{"compound": "InAlN2", "space_group": "P3m1", "method": "rSCAN", "calculated bandgap [eV]": 1.37, "experiment": "Al0.5In0.5N (alloy, wurtzite, P63mc): optical gap 2.56 eV (film, sputtered on sapphire, degenerate n-type 10^20-10^21 cm-3, Burstein-Moss shifted)"}